Simulation summary

- SiCl3N(C(CH3)(NCH3))(CH3) on CoSi(100) with mixed Co–Si termination: rev-vdW-DF2 (remark: a lower, chelated state may have been missed) d(N_ads–Co_surf), shortest 2.01 Å, d(Cl_ads–Co_surf), shortest 2.43 Å, length of the longest C-N bond within the adsorbed species 1.49 Å, intramolecular C–C bond length of the adsorbed species 1.50 Å, N–Si bond distance in the adsorbate 1.73 Å, length of the longest Si-Cl bond within the adsorbed species 2.08 Å
- amorphous InGaZnO_x (In/Ga/Zn molar ratio 3/1/2), O atom (neighbours In at 2.09 Å (which has 5 O), In at 2.16 Å (6 O), In at 2.19 Å (6 O); 3.59 Å from the defect) at an O vacancy (charge +2; the missing O was bonded to 2 In and 1 Ga; nearest metals Ga at 2.4 Å, In at 2.6 Å, Ga at 3.2 Å, In at 3.3 Å and Zn at 3.4 Å): r2SCAN ΔSCF (remark: not checked against measurements; a learned potential made the glass; without the cell's charged background, about 0.2 eV higher per unit of positive charge) O 1s binding energy relative to the average for oxygen in the defect-free film -0.16 eV
- amorphous Ga-Zn mixed oxide with a molar Ga-to-Zn ratio of 1:1, O atom (bonded to 2 Ga and 1 Zn; 2.98 Å from the defect) at an O vacancy (charge 0; the missing O was bonded to 1 Ga and 2 Zn; nearest metals Ga at 1.4 Å, Zn at 1.6 Å, Zn at 2.2 Å, Ga at 3.1 Å and Ga at 3.5 Å): r2SCAN (remark: not checked against measurements; a learned potential made the glass; with the core hole its sign may differ) initial-state ΔBE(O 1s) vs. the O mean in the defect-free film -0.30 eV, defect-induced initial-state shift in the O 1s binding energy of the same atom -0.29 eV
- alpha-quartz silica (space group P3221), selenium atom occupying an oxygen lattice site (Se_O), net spin 1 μB at charge +1 and 0 μB at charge 0: HISS (remark: such values missed their lab check) PL FWHM (0 K, electron capture, initial charge +1) 0.64 eV, full width at half maximum of the emission band at 0 K for hole capture at charge 0 0.63 eV
- InGaZnO4 (amorphous, quench rate = 3 K/ps), O atom (bonded to 2 In and 1 Ga; to 1 In, 2 Ga and 1 Zn without the defect; 1.65 Å from the defect) at an O vacancy (charge +2; the missing O was bonded to 3 In; nearest metals In at 1.9 Å, In at 2.3 Å, In at 2.3 Å, Ga at 3.0 Å and Ga at 3.5 Å): r2SCAN (remark: not checked against measurements; a learned potential made the glass; without the cell's charged background, about 0.2 eV higher per unit of positive charge; with the core hole its sign may differ) initial-state ΔBE(O 1s) vs. the O mean in the defect-free film -0.10 eV, defect-induced initial-state shift in the O 1s binding energy of the same atom 0.26 eV
- gaseous ZrCpMe⁻, quartet, anion of: (cyclopentadienyl)(methyl)zirconium: ωB97X-D3(BJ) (remark: a ground state's spin is unsure) Zr partial atomic charge (Hirshfeld) 0.01 e, q_Hirshfeld(Cp) -0.58 e, Hirshfeld charge on the CH₃ ligand -0.43 e, Hirshfeld spin population on the Zr atom 2.31, Hirshfeld spin population on the Cp ligand 0.59, integrated Hirshfeld spin density on the methyl group 0.09
- sphalerite-type AlN with Ga occupying 33.3% of the cation sublattice, stress-free, one quasi-random Al32Ga16N48 cell: r2SCAN+rVV10 volume per cation 21.39 Å³
- hydroxylated (-111) face of monoclinic-phase ZrO2 with bridge-bonded OH at an areal density of 4.5 nm⁻², band of the O-H stretch of OH bonded to two Zr (4 modes per cell) at the reacting site before the step O-H* + MoO2Cl2 → O-MoO2Cl* + HCl, 1.3 nm² cell: PBEsol (remark: not checked against measurements; rough, from few k-points) infrared intensity per cell, sum of the two in-plane polarizations 100 km/mol
- [NbO(C3H2O4)(OH)2(H2O)]⁻(aq), distorted octahedral, singlet, ligand bound by 2 carboxyl O; ligand, in any protonation state: malonate: ωB97M-V/SMD//B3LYP-D4 with no outer waters ε_HOMO -10.038 eV, ε_LUMO (orbital may be diffuse) 0.747 eV, implicit solvation energy -316.5 kJ/mol, electric dipole moment μ (centre-of-mass origin) 8.66 D
- t-phase ZrO2 (P42/nmc) with 6.25% Ni (cation-site basis) and 3.12% compensating O vacancies (O-site basis), stress-free, one quasi-random Zr30Ni2O62 cell: HSE06 on r2SCAN+rVV10 geometries (remark: not checked against measurements) calculated Eg (counting any defect levels) 4.89 eV
- lone W atom on a substrate-free pristine 1H-TaS2 single layer: rev-vdW-DF2 (remark: not checked against measurements) trans-sheet penetration energy barrier measured from the as-landed position 1.96 eV, trans-sheet penetration energy barrier measured from the deepest adsorption or binding site 2.55 eV
- amorphous In-Zn mixed oxide with a molar In-to-Zn ratio of 1:2, Zn atom (bonded to 4 O at 1.91 to 2.08 Å) (the higher in coupling of 2 such), defect-free, quenched sample 2: r2SCAN (remark: such values missed their lab check; a learned potential made the glass) QCC C_Q for Zn-67 22.4 MHz, asymmetry parameter η of the electric field gradient tensor 0.49
- amorphous InGaZnO_x (In/Ga/Zn molar ratio 3/2/1), O atom (of a hydroxyl; neighbours Zn at 2.10 Å (which has 5 O), In at 2.30 Å (5 O), In at 2.47 Å (6 O), In at 2.58 Å (6 O); H at 0.975 Å; 0.97 Å from the defect) at interstitial H (charge -1; as a hydroxyl; nearest metals Zn at 2.3 Å, Ga at 2.5 Å, In at 2.7 Å, In at 2.7 Å and In at 2.7 Å): HSE06 ΔSCF on r2SCAN geometries (remark: a learned potential made the glass; it may ionize in a larger cell; metals trap two of the electrons, and in HSE06 such forms are almost never as stable as charge +1; includes a lasting rearrangement of the glass; without the cell's charged background, about 0.2 eV higher per unit of positive charge) O 1s binding energy relative to the average for oxygen in the defect-free film 0.35 eV
- F/NH-terminated amorphous Si3N4 (4.3 F nm⁻², 4.3 NH nm⁻²), reaction F* + HfCl4 → Cl* + HfFCl3, 1.16 nm² cell: r2SCAN+rVV10 (remark: one patch of a glass that a learned potential made; the slab has a lower form) transition-state Bader charge of the reacting Si atom 3.14 e, transition-state Bader charge of the reacting F atom -0.85 e, transition-state Bader charge of the reacting Hf atom 2.50 e, transition-state Bader charge of the reacting Cl atom -0.67 e
- diamond cubic Si (space group Fd-3m), Zn on Si's site next to interstitial Na, charge -1, atom: Si with 3 Si at 2.33 to 2.41 Å, 1 Zn at 2.45 Å and 1 Na at 2.72 Å, 2.4 Å from the defect: PBEsol ΔSCF on r2SCAN geometries (remark: such values missed their lab check; one k-point can split like atoms by about 0.3 eV; the frozen core may make Si's shifts 10 to 20% too large) Si 2p binding energy shift with respect to the pristine bulk -0.81 eV
- 3C-gallium phosphide, silicon atom occupying a gallium lattice site (Si_Ga), charge +1, no free-carrier scattering, 1e20 defects/cm³: HSE06 (partly with r2SCAN force constants) + T-matrix and Boltzmann transport (remark: the same calculation in r2SCAN missed its lab check on dopants that give free carriers; the defect's scattering is probably a little low) phonon thermal conductivity at 300 K with mean free paths limited to 20 nm by boundary scattering 7.17 W m-1 K-1, phonon thermal conductivity at 300 K with mean free paths limited to 100 nm by boundary scattering 17.8 W m-1 K-1, phonon thermal conductivity at 300 K with mean free paths limited to 1000 nm by boundary scattering 43.5 W m-1 K-1
- dissociative (e,2e) reaction of gas-phase SF yielding S⁺ and atomic F: B2GP-PLYP-D3(BJ)//ωB97X-D3(BJ) (remark: not checked against measurements) thermodynamic energy threshold E_thr at 0 K 13.80 eV
- amorphous InGaZnO_x (In/Ga/Zn molar ratio 3/1/1), O atom (neighbours Ga at 1.92 Å (which has 4 O), Zn at 1.99 Å (4 O), In at 2.15 Å (5 O), In at 2.48 Å (6 O); 2.55 Å from the defect) at an O vacancy (charge 0; the missing O was bonded to 2 In, 1 Ga and 1 Zn; nearest metals In at 1.4 Å, Ga at 1.7 Å, Zn at 2.5 Å, In at 2.5 Å and In at 3.7 Å): HSE06 ΔSCF on r2SCAN geometries (remark: not checked against measurements; a learned potential made the glass) O 1s binding energy relative to the average for oxygen in the defect-free film 0.24 eV
- monoclinic HfO2 (space group P21/c), vacancy of Hf next to a vacancy of O, charge -2, on the O site with 3 Hf at 2.04 to 2.14 Å, atom: Hf with 7 O at 2.00 to 2.34 Å, 3.3 Å from the defect: r2SCAN ground-state Bader charge of Hf 2.63 e, defect-induced change in the Bader charge on hafnium -0.02 e
- TiN (100), bare, reaction [C4H9O3P]H* + MoOCl4 → [C4H9O3P]MoOCl3* + HCl at a full inhibitor layer of butylphosphonic acid (bound by BuPO3H2 → PC4H10O3* + ½ H2; 5.6 per nm²), less one molecule per cell,, 1.78 nm² cell: optB88-vdW//r2SCAN+rVV10 (remark: not checked against measurements) saddle-point energy relative to the isolated reactants -0.20 eV, reaction energy from the separated reactants to the adsorbed products -1.42 eV, reaction energy between isolated reactants and isolated products -0.92 eV
- 5-atom Cu nanocluster on Ru(0001) with O occupying 25% of the hcp hollows in a (2×2) superstructure: r2SCAN+rVV10 (remark: the slab's magnetism may be an artefact; this method missed its lab check; reactions weren't searched for, so a lower one may exist) energy of a surface-bond-breaking form relative to the ground-state intact form -0.22 eV
- wurtzite AlN with Be on 16.7% of the cation sites and Zr on 16.7% of the cation sites, stress-free, one quasi-random Al32Be8Zr8N48 cell, single domain: r2SCAN+rVV10 (remark: this method missed its lab check) piezoelectric coefficient d33 13.3 pm/V, piezoelectric coefficient d31 -4.9 pm/V, piezoelectric coefficient d15 -1.4 pm/V, effective d33,f of a film clamped by its substrate, along c 8.64 pm/V
- a polycrystalline CsCl-type RuAl interconnect line with a 1 nm nonconducting liner, trench twice as deep as wide, 295 K, diffuse walls, grain length three times the conductor's width: r2SCAN + a Boltzmann-Landauer line model (remark: not checked against measurements; some of the line model's inputs missed their lab checks; the grain boundaries' resistance may not be converged; a grain boundary is taken without spin, though a magnetic state lies lower; another form of a grain boundary would change it) line resistance per unit length at 12 nm trench width 678 Ω/μm
- cubic Ir (iridium) (space group Fm-3m), freestanding 0.67-nm-thick (111)-oriented thin film, 3 atomic layers, with 7.8 F atoms/nm² adsorbed in an ordered layer on the top face, 300 K, current along [10-1]: RPBE on rescaled r2SCAN geometries (remark: not checked against measurements) ballistic-limit G/W (chemical potential shift Δμ = -0.2 eV) 14.0 G₀/nm, ballistic-limit G/W (chemical potential shift Δμ = -0.1 eV) 14.0 G₀/nm, ballistic-limit G/W (chemical potential shift Δμ = +0.1 eV) 14.1 G₀/nm, ballistic-limit G/W (chemical potential shift Δμ = +0.2 eV) 13.8 G₀/nm